DFT results

NbSn2 (space group Fddd), (001) surface by r2SCAN+rVV10 => work function 4.39 eV
NbPt (space group Cmcm), (111) surface by DFT (PBE) => work function 4.48 eV
La4Sn (space group I4/m), (310) surface by r2SCAN+rVV10 => work function 2.98 eV
ThAcB2C2 (space group P-1, no. 2), (010) face by r2SCAN meta-GGA => work function 2.25 eV
BaLiGe2 (space group Pnma, no. 62), (001) face by DFT (PBE) => work function 2.75 eV
CdPd2Sr2 (space group Immm, no. 71), (001) face by r2SCAN meta-GGA => work function 2.20 eV
TiGeAs (space group P4/nmm), (111) surface by r2SCAN meta-GGA => work function 4.61 eV
Sc3CO2 (space group I4/mmm), (110) surface by r2SCAN meta-GGA => work function 2.18 eV
Cu8Cs3Se6 (space group C2/m, no. 12), (100) face by DFT (PBE) => work function 3.21 eV
IrLaGe3 (space group I4mm, no. 107), (100) face by r2SCAN+rVV10 => work function 4.17 eV
ThB2 (space group P6/mmm, no. 191), (10-11) face by DFT (PBE) => work function 3.03 eV
Th2CrN3 (space group Immm, no. 71), (001) face by r2SCAN meta-GGA => work function 1.97 eV